Calculated properties

When orthorhombic scandium cobalt boride ScCoB4 (Pbam) is calculated with DFT (r2SCAN), the ratio of absorption cross-section to particle volume for a small sphere suspended in water at wavelengths of 400 to 700 nm is 13 μm²/μm³ and the ratio of absorption cross-section to particle volume for a small sphere suspended in water at wavelengths of 700 to 1350 nm is 6.6 μm²/μm³.
We ran DFT (r2SCAN) on rhombohedral Ag6InGa12 intermetallic (R-3m) and found that its hyperbolic window width is 0.00 eV and its average interband ε₂ between 800 and 2500 nm is 98.
We ran DFT (r2SCAN) on orthorhombic Fe3Ni intermetallic (Cmmm) and found that its compression modulus is 182 GPa.
We ran r2SCAN shifted to the HSE06 gap on triclinic Ca2Te3O8 (P-1) and found that its refractive index for 589 nm light polarised at an angle of 43° to the a-axis is 1.94, its refractive index at 589 nm at 45° to the c axis is 1.96 and its refractive index for 589 nm light polarised at an angle of 52° to the a-axis is 2.12.
When Mg14VZn (P-6m2) is calculated with DFT (r2SCAN), the 11 component of the elastic stiffness tensor in Voigt notation is 79.5 GPa, the 12 component of the elastic stiffness tensor in Voigt notation is 30.2 GPa, the 13 component of the elastic stiffness tensor in Voigt notation is 20.3 GPa, the 33 component of the elastic stiffness tensor in Voigt notation is 93.3 GPa and the 44 component of the elastic stiffness tensor in Voigt notation is 28.2 GPa.
We ran r2SCAN shifted to the HSE06 gap on monoclinic CeVO4Cl (C2/m) and found that its n (E ∥ b, λ = 589 nm) is 2.27, its refractive index at 589 nm at 15° to the c axis is 2.54 and its refractive index for 589 nm light polarised at an angle of 31° to the a-axis is 2.68.
When orthorhombic barium lanthanum copper oxide Ba3La3Cu6O14 (Fmm2) is calculated with hybrid DFT (HSE06), the magnitude of the largest Cu magnetic moment within atomic spheres is 0.68 μ_B.
When hexagonal titanium manganese phosphide Ti2Mn12P7 (P-6) is calculated with DFT (r2SCAN), the volume is 12.5 Å³/atom.
When tetragonal gadolinium rhodium silicide GdRhSi3 (I4mm) is calculated with DFT (r2SCAN), the 11 component of the elastic stiffness tensor in Voigt notation is 198 GPa, the 12 component of the elastic stiffness tensor in Voigt notation is 83.9 GPa, the 13 component of the elastic stiffness tensor in Voigt notation is 92.6 GPa, the 33 component of the elastic stiffness tensor in Voigt notation is 230 GPa, the 44 component of the elastic stiffness tensor in Voigt notation is 68.3 GPa and the 66 component of the elastic stiffness tensor in Voigt notation is 54.7 GPa.
We ran DFT (r2SCAN) on YIrO4 (P21/c) and found that its n(Y 4d) per atom summed over filled states is 1.1, its VBM-referenced center of mass of the occupied Y 4d partial DOS is -3.90 eV, its n(Ir 5d) per atom summed over filled states is 6.4, its VBM-referenced center of mass of the occupied Ir 5d partial DOS is -4.25 eV, its n(O 2p) per atom summed over filled states is 4.9 and its VBM-referenced center of mass of the occupied O 2p partial DOS is -3.75 eV.
When Cu2GaCl6 (P-1) is calculated with hybrid DFT (HSE06), the computed bandgap energy is 1.35 eV.
We ran r2SCAN+U+rVV10 on TlBiCo2Cl8 (R-3) and found that its ΔHf is -1.05 eV per atom.
We ran r2SCAN+rVV10 on monoclinic La4Br5Cl (C2/m) and found that its shear modulus of elasticity is 14.5 GPa, its modulus of elasticity is 37.7 GPa, its Poisson coefficient is 0.30, its density ρ is 5.33 g/cc, its bulk modulus −V(∂P/∂V) is 31.6 GPa and its AU is 3.6.
When triclinic silver zinc tungsten oxide AgZn2WO6 (P1) is calculated with DFT (r2SCAN), the 11 component of the elastic stiffness tensor in Voigt notation is 240 GPa, the 12 component of the elastic stiffness tensor in Voigt notation is 111 GPa, the 13 component of the elastic stiffness tensor in Voigt notation is 91.6 GPa, the 22 component of the elastic stiffness tensor in Voigt notation is 218 GPa, the 23 component of the elastic stiffness tensor in Voigt notation is 72.5 GPa and the 33 component of the elastic stiffness tensor in Voigt notation is 87.1 GPa.
When triclinic Na2Cu(SeO4)2 (P-1) is calculated with r2SCAN+U, the net magnetic moment μ is 0.08 μ_B/atom.
When tetragonal dysprosium nickel silicide DyNi2Si2 (I4/mmm) is calculated with DFT (r2SCAN) (remark: 4f levels left out), the computed bandgap energy is 0.00 eV.
We ran DFT (r2SCAN) on orthorhombic ScMn6Ga6 intermetallic (Imm2) (remark: metallic, and in good metals electrons carry most of the heat) and found that its bulk-to-shear modulus ratio is 1.33, its longitudinal acoustic velocity is 5.07 km/s, its S-wave velocity VS is 3.11 km/s, its vm is 3.43 km/s, its characteristic Debye temperature Θ is 412 K and its minimum lattice thermal conductivity is 1.0 W/(m K).
When hexagonal ScCo6Sn6 intermetallic (P6/mmm) is calculated with DFT (r2SCAN), the density ρ is 8.70 g/cc.
Experiment gives Ag3CuS2 (I41/amd) a band gap of 1.05 eV (tetragonal, 298 K, direct, approximate value). When Ag3CuS2 (I41/amd) is calculated with hybrid DFT (HSE06), the computed bandgap energy is 0.96 eV.
We ran r2SCAN+rVV10 on triclinic C9H7N3OS (P-1) and found that its E_above_hull is 208 meV atom⁻¹, its E_coh per atom is 5.14 eV per atom and its density ρ is 1.59 g/cc.
When monoclinic lithium indium rhodium oxide Li3InRh2O6 (C2/m) is calculated with DFT (r2SCAN), the valence-band hole effective mass at an angle of 17° to a is 3.3 mₑ, the hole effective mass along b is 8.2 mₑ and the hole effective mass at 17 degrees from the direction perpendicular to the ab plane is 15 mₑ.
When NiRh2Al4 (R-3m) is calculated with DFT (r2SCAN), the shear modulus of elasticity is 82.7 GPa, the modulus of elasticity is 213 GPa, the Poisson coefficient is 0.29, the density ρ is 6.25 g/cc, the bulk modulus −V(∂P/∂V) is 166 GPa and the AU is 0.03.
We ran r2SCAN + SOC on orthorhombic sodium silver oxide Na3AgO2 (Ibam) and found that its spin-orbit-induced spin splitting in the valence band is 0.00 meV, its linear-in-k valence-band spin-splitting parameter is 0.00 eV Å, its spin splitting ΔCB is 0.00 meV and its conduction band spin splitting parameter αc is 0.00 eV Å.
We ran r2SCAN+rVV10 on triclinic KCuSbCl6 (P1) and found that its n-type DOS effective mass is 12 mₑ, its NC (300 K) is 1.1e+21 cm^-3, its spacing of the two lowest conduction bands in the spin channel of the CBM is 2.45 eV, its effective mass of a hole (m*h) is 6.9 mₑ, its hole density-of-states effective mass is 8.2 mₑ and its effective valence band density of states (300 K) is 5.9e+20 cm^-3.